Simulation summary

crystal & symmetry & case & functional & remark & result & observed \\
\hline
divanadium carbide & #166 & - & DFT (LDA) & without LO-TO splitting & top zone-centre optical mode 752 1/cm & - \\
Bi8 Pd1 Rh3 & #12 & - & DFT (r2SCAN) & - & atomic volume 25 Å³/atom & - \\
MgZnO2 & P-4m2 & +2% biaxial strain in the (001) plane, other dimensions held & DFT-PBEsol & - & calculated energy gap 1.6 eV & Mg0.5Zn0.5O (alloy): band gap 4.5 eV (film, metastable solid solution) \\
BaSrBiTaO6 & R3 & - & DFT (r2SCAN) & - & calculated energy gap 3.0 eV & - \\
In4AlP4Bi & Imm2 & - & DFT-PBEsol & without LO-TO splitting & top zone-centre optical mode 381 1/cm & - \\
Ba1 P2 Pt1 & #10 & - & DFT-PBEsol & - & lowest Γ-point phonon frequency excluding acoustic modes (imaginary reported as negative) 76.90 1/cm & - \\
Lu2 S2 Te1 & #71 & - & WC & - & atomic volume 27 Å³/atom & - \\
ordered Hf0.25Zr0.5Ti0.25O2 & #35 & - & GW (G0W0 from HSE06) & - & calculated Eg^dir 4.912 eV & - \\